crystal & space group & method & result \\
\hline
GaCo6Sc12 & No. 204 & r²SCAN & stiffness coefficient c11 129 GPa; stiffness coefficient c12 49.4 GPa; stiffness coefficient c44 41.3 GPa \\
Ga2Ir7Sr3 & No. 166 & r²SCAN & ρλ along the worst axis 62.7 ×10⁻¹⁶ Ω m² \\
Pt4Co5 & No. 139 & r²SCAN & stiffness coefficient c11 389 GPa; stiffness coefficient c12 125 GPa; stiffness coefficient c13 184 GPa; stiffness coefficient c33 303 GPa; stiffness coefficient c44 115 GPa; stiffness coefficient c66 28.6 GPa \\
ordered Mg3In0.8Ga0.2 & No. 123 & r²SCAN & stiffness coefficient c11 71.7 GPa; stiffness coefficient c12 31.6 GPa; stiffness coefficient c13 31.2 GPa; stiffness coefficient c33 72.7 GPa; stiffness coefficient c44 26.4 GPa; stiffness coefficient c66 25.3 GPa \\
In3Ca4Si & No. 25 & r²SCAN & ε_1 at 633 nm 0.50; imaginary part of the dielectric function at 633 nm 19 \\
Ba2VO4 & Pnma & r2SCAN+U & effective valence band density of states (300 K) 1.3e+21 cm^-3; VB1–VB2 splitting in the spin channel of the VBM 0.00 eV \\
InRh4Ti3 & No. 166 & r²SCAN & Im ε_inter at ħω = 3 eV 25; Im ε_inter at ħω = 5 eV 11 \\
Sn4Ru & No. 139 & r²SCAN & average Bader volume of Ru 20.1 Å^3; average Bader volume of Sn 25.1 Å^3 \\